Calculated properties

monoclinic ordered Be$_{2}$Hf$_{0.5}$Zr$_{0.5}$ (space group C2/m, monoclinic) by OFR2 (remark: doubtful: it includes the strain energy of another functional's geometry) => Be$_{2}$Hf–Be$_{2}$Zr mixing energy (P6/mmm endmembers as reference) 0.957 meV per atom